Computed values

r2SCAN+rVV10 predicts that antipolar orthorhombic (Pbca) ZrO2 with La on 12.5% of the cation sites and compensating vacancies on 3.12% of the O sites, with the dopants clustered on neighbouring sites (stress-free, Zr28La4O62 cell) has an average volume per cation of 35.08 Å³.
r2SCAN+rVV10 predicts that Hf0.5Zr0.5O2 (Pca2₁) ((101) film at -2% biaxial strain, one quasi-random Hf16Zr16O64 cell) has an average volume per cation of 32.74 Å³, an average polar distortion amplitude per anion, measured from the fluorite positions of 0.303 angstrom and an average in-plane stress (positive = tensile, negative = compressive) of -8.5 GPa.
r2SCAN+rVV10 predicts that Hf0.5Zr0.5O2 + 6.25 at.% Fe (cation basis), orthorhombic Pbca, antipolar, with 1.56% of O sites empty to balance the dopant charge (stress-free, one quasi-random Hf15Zr15Fe2O63 cell) has an average volume per cation of 33.12 Å³ and a total magnetization of the cell, spin only, initialized ferromagnetically of 10 Bohr magnetons.
r2SCAN+rVV10 predicts that polar o-HfO2 with 6.25% of the cations replaced by Sr and 3.12% of the O sites left vacant as compensation (stress-free, one quasi-random Hf30Sr2O62 cell, uniform polarization reversal with oxygen crossing the cation planes, through Pbcm) has a volume per cation at the transition state of 33.09 Å³ and a computed band gap (at the transition state) of 4.0 eV.